{"compound": "ordered Ba0.25Sr0.25Ca0.5NiSi", "space_group": "I4mm, No. 107", "method": "DFT-HSE06", "formation energy from the elements [eV/atom]": -0.49}
{"compound": "Ti1 W1 Zr1", "space_group": "Imma, No. 74", "method": "DFT-r2SCAN", "a [Å]": 5.210, "b lattice parameter [Å]": 5.671, "c [Å]": 7.559, "ρ [g/cm3]": 9.604, "average distance from each atom to its closest neighbor [Å]": 2.804}
{"compound": "Ba2 Bi2 O5", "space_group": "P21/c, No. 14", "method": "DFT-r2SCAN", "total (electronic + ionic) dielectric constant": 36.4}
{"compound": "Ba1 Ga2 Mg1 Zn1", "space_group": "I-4m2, No. 119", "method": "DFT (LDA)", "DOS near EF (about ±0.2 eV) [states/eV per atom]": 0.444}